Simulation summary

With PBEsol on HSE06 geometries, we obtain for a nearest-neighbor V_O–Sr_Hf pair in monoclinic HfO2 (charge +1, spin 1/2, on the O site with 3 Hf at a mean 2.08 Å, about C1 symmetry, nucleus: Hf with 7 O at 2.02 to 2.26 Å, 4.19 Å from the atom with the most spin) (remark: this charge is never the stable one) a N↑ − N↓ in the atom's Voronoi cell of 0.000 electrons.